crystal	space group	case	theory	remark	result
Ag7MnO12	#216	-	DFT (r2SCAN)	-	modulus of rigidity (G) 39 GPa; elastic modulus (E) 107 GPa
SbO2(OH)·H2O	Pc	-	r2SCAN+D4	-	formation enthalpy -1.22 eV/atom
BaNd4Os5Si15	#79	neutral missing Nd atom (VNd)	DFT (r2SCAN)	4f moments left out	total magnetic moment change ΔM upon vacancy formation 0.00 μB
Na2Mg2Hf4AgCdB10	#156	-	DFT (r2SCAN)	-	average surface energy of the equilibrium crystal shape 0.87 J/m^2; surface area fraction of the dominant form on the equilibrium crystal shape 69 %; degree of flatness of the equilibrium particle shape 4.97; elongation of the crystal's equilibrium form 1; formation energy of a 5 nm nanoparticle -0.510 eV/atom